At the HISS level, a germanium dangling bond with two Si back-bonds and one Ge back-bond near the SiO2/Si0.5Ge0.5(001) interface, Si0.5Ge0.5 relaxed (0.9 Å into the Si0.5Ge0.5 from interface 1, total charge 0, reaction: Ge-H + H′2 → Ge-H′ + HH′) (remark: one path at one site in one model; the same calculation in HSE06 missed its lab check) shows an initial-state energy relative to the isolated neutral passivated site and gas-phase H2 of 0.03 eV and an energy of the final state with respect to the neutral passivated site alone and a free H2 molecule of 0.03 eV.
At the RPBE level, an N dangling bond (backed by three Si) near the interface of Si3N4 on Si(111) (5.2 Å into the amorphous Si3N4 from interface 1, total charge 0, reaction: N-H + H′2 → N-H′ + HH′) (remark: one path at one site in one model; not checked against measurements) shows an initial-state energy relative to the isolated neutral passivated site and gas-phase H2 of 0.99 eV, an E(TS) w.r.t. isolated passivated site (q = 0) + gas-phase H2 of 2.45 eV and an energy of the final state with respect to the neutral passivated site alone and a free H2 molecule of 0.99 eV.
At the RPBE level, a Si dangling bond back-bonded to three Si atoms near the HfSiO4/Si(001) interface (0.6 Å into the Si from interface 1, the upper (001) face of Si against HfSiO4, total charge 0, reaction: Si-H + H′2 → Si-H′ + HH′) (remark: one path at one site in one model; the same calculation in HSE06 missed its lab check) shows an initial-state energy relative to the isolated neutral passivated site and gas-phase H2 of 0.47 eV, an E(TS) w.r.t. isolated passivated site (q = 0) + gas-phase H2 of 1.93 eV and an energy of the final state with respect to the neutral passivated site alone and a free H2 molecule of 0.47 eV.